TaB2 (No. 191), carbon interstitial defect, CH4/H2 atmosphere at 1 bar per gas, in the absence of compound formation | r2SCAN+rVV10 on rescaled r2SCAN geometries (remark: not checked against measurements; the real crystal is probably full of vacancies, unlike this ideal one) | log10 of the equilibrium concentration of dissolved C in atoms per host atom at 100 °C: -83.1 | log10 of the equilibrium concentration of dissolved C in atoms per host atom at 400 °C: -43.7 | log10 of the equilibrium concentration of dissolved C in atoms per host atom at 800 °C: -25.2
β-Si3N4, complex of a silicon-on-nitrogen antisite defect and substitutional titanium on the silicon site, charge +2, spin 3/2, on the N site with 3 Si at a mean 1.74 Å, about Cs symmetry, nucleus: Si with 4 N at 1.72 to 1.79 Å, 3.5 Å from the atom with the most spin, mean of 2 alike | r2SCAN on HSE06 geometries (remark: the ground state is unsure; the isotropic part lacks core polarization) | A_iso(²⁹Si): -5.90 MHz | anisotropic part b of the silicon-29 hyperfine interaction (where A∥ = a + 2b): -0.49 MHz
pristine m-HfO2(-111) surface, band of the C-H stretch of CH3 bonded to Si (one mode per cell) at the reacting site after the step SiMe3Cl → SiMe3* + Cl*, cell area 1.3 nm² | DFT-PBEsol (remark: the product may have lower forms) | mean bond length ⟨r⟩ of the stretching bonds: 1.106 angstrom
amorphous indium gallium oxide with an atomic In:Ga ratio of 1:1, In atom (with a share of the trapped electrons; neighbours O at 2.02, 2.09 and 2.23 Å; nearest metal Ga at 2.69 Å; 1.57 Å from the defect) at an O vacancy holding one H (charge -1; as H on metal; the missing O was bonded to 3 In and 1 Ga; nearest metals In at 1.6 Å, Ga at 1.7 Å, In at 2.4 Å, In at 2.4 Å and Ga at 3.6 Å) | DFT (r2SCAN) (remark: not checked against measurements; a learned potential made the glass; metals trap two of the electrons, and in HSE06 such forms are almost never as stable as charge +1; without the cell's charged background, about 0.2 eV higher per unit of positive charge; with the core hole its sign may differ) | ΔE_B(In 1s, initial state) with respect to the pristine-film In average: 0.38 eV | In 1s BE shift (initial state only, same atom, defective minus pristine): 0.17 eV
wurtzite AlN (P63mc), B on Al's site next to Li on Al's site, charge -2, C1 symmetry | RPBE at r2SCAN's lattice | smallest bond length r(B–N) at the defect centre: 1.552 angstrom
wurtzite-structure GaN containing 16.7 at.% magnesium and 16.7 at.% zirconium relative to total cations, (0001) film, -2% biaxial strain, Ga32Mg8Zr8N48 SQS cell, homogeneous polarization switching via the h-BN-like structure | HSE06 on r2SCAN+rVV10 geometries (remark: not checked against measurements) | polarization reversal barrier: 444.3 meV per formula unit
baddeleyite (ZrO2), substitutional iridium on the zirconium site, charge +1, spin 1, about C1 symmetry, nucleus: O with 1 Ir at 1.85 Å and 2 Zr at 2.18 to 2.27 Å, 1.85 Å from the atom with the most spin | DD-PBE0 on HSE06 geometries (remark: the ground state is unsure) | isotropic hyperfine interaction with the oxygen-17 nucleus: -11.5 MHz | A_dip(¹⁷O) (A∥ = A_iso + 2A_dip): 13.0 MHz | quadrupolar coupling constant χ of oxygen-17: -4.29 MHz | N↑ − N↓ in the atom's Voronoi cell: 0.305 electrons
H-covered Ge(110), reaction GeH3(g) + H* → GeH4(g) (abstraction by a radical) at a surface Ge atom, 1.36 nm² cell | HSE06-D3(BJ)//r2SCAN+rVV10 with a CCSD(T) cluster correction (remark: r2SCAN+rVV10 missed its lab check on barriers; no saddle was found) | maximum uphill energy along the full pathway through desorption, from any state to any later one: 0.21 eV
alpha-Al2O3 (No. 167), iron interstitial defect, lowest-energy structure taken separately for each charge | DFT (r2SCAN) (remark: not checked against measurements) | relaxation volume ΔV_rel of the +3 charge state, Fermi energy at the valence band edge: 13.6 Å³ | relaxation volume in charge state +3 with the Fermi level at the conduction band minimum: 37.5 Å³
amorphous In-Ga-Zn oxide (In:Ga:Zn = 1:2:1), Ga atom (neighbours O at 1.84, 1.86, 1.97 and 2.06 Å; H at 1.66 Å; nearest metal In at 3.20 Å; 1.66 Å from the defect) at an O vacancy with one H 3.9 Å away (charge -1; as H on metal; the missing O was bonded to 1 In, 2 Ga and 1 Zn; the metals nearest to the vacant site are Ga at 1.8 Å, In at 2.0 Å, In at 2.2 Å, Zn at 2.5 Å and In at 3.2 Å) | HSE06 on r2SCAN geometries (remark: such values missed their lab check; a learned potential made the glass; the structure isn't a minimum in HSE06; metals trap two of the electrons, and in HSE06 such forms are almost never as stable as charge +1; the sign means little, as η is near 1) | C_Q (e²qQ/h) of ⁷¹Ga: 19.8 MHz | quadrupole asymmetry parameter η: 0.92
CHCCHCCH adsorbed on Ir(100) | rev-vdW-DF2 (remark: this method missed its lab check) | ΔE_form (ref. CH4(g) and H2(g)): 4.13 eV
the reactant complex of the gas-phase protolysis TaH3Cp2 + HCOOH → TaH3(HCOO)Cp + CpH, singlet | PW6B95-D3(BJ)//ωB97X-D3(BJ) (remark: not checked against measurements) | relative enthalpy at 298 K (vs. separated reactants): -38.6 kJ/mol